Computed values

[HSE06 hybrid DFT] TaCo2 (Fd-3m), +1.5% biaxial strain in the (001) plane: mean density of states in a window of roughly ±0.2 eV centred on E_F = 0.642 states/eV per atom, spin polarisation of the electronic states near the Fermi level = -8.32 %, largest on-site spin moment = 2.009 μ_B
[LAK] AgAu2PdIn2 (P3m1, No. 156): mean density of states in a window of roughly ±0.2 eV centred on E_F = 0.245 states/eV per atom
[r2SCAN meta-GGA] Mo2P3 (C2/m, No. 12): mean density of states in a window of roughly ±0.2 eV centred on E_F = 0.325 states/eV per atom
[r2SCAN-L] MoAs2 (molybdenum diarsenide) (Cmc21, No. 36), under biaxial strain of +1% in the (001) plane: mean density of states in a window of roughly ±0.2 eV centred on E_F = 0.207 states/eV per atom, elastic strain energy = 2.965 meV atom⁻¹, mean in-plane normal stress in the tension-positive convention = 2.708 GPa
[r2SCAN+D3(BJ)+SOC] SrAuIn3 (I4mm, No. 107): mean density of states in a window of roughly ±0.2 eV centred on E_F = 0.370 states/eV per atom
[LAK] Os2Fe4GaSn (Amm2, No. 38), under biaxial strain of -2.4% in the (010) plane: mean density of states in a window of roughly ±0.2 eV centred on E_F = 0.438 states/eV per atom, spin polarisation of the electronic states near the Fermi level = -19.21 %, largest on-site spin moment = 2.868 μ_B
[r2SCAN meta-GGA] Co5Al (P-62m, No. 189), under 8 GPa pressure: mean density of states in a window of roughly ±0.2 eV centred on E_F = 0.676 states/eV per atom, spin polarisation of the electronic states near the Fermi level = -57.87 %, largest on-site spin moment = 1.754 μ_B
[GGA-PBEsol] In2Ge (Fm-3m) (remark: doubtful): mean density of states in a window of roughly ±0.2 eV centred on E_F = 0.235 states/eV per atom